Formula  Symmetry  Case  Method  Calculated energy gap [eV]
Al5Cu4Rh  C2/m, monoclinic  +4.5% biaxial strain parallel to (010), zero out-of-plane strain  r²SCAN  0.00
SnCdS  Cmcm, orthorhombic  pressurized to 1 GPa  r2SCAN+rVV10  0.00